Simulation summary

Ir4MgZnAl2 (space group I4/mmm); MACE-MPA-0 (machine-learned potential); Hill shear modulus 111.7 GPa; E_VRH 285.9 GPa; frequency of the highest optical mode at Γ in the computed cell 353.7 cm⁻¹; alloy formation enthalpy from the P4/mmm parent compounds Ir₂ZnAl and Ir₂MgAl -3.817 meV atom⁻¹; νH 0.279; speed of sound (longitudinal, polycrystalline) 5.192 km/s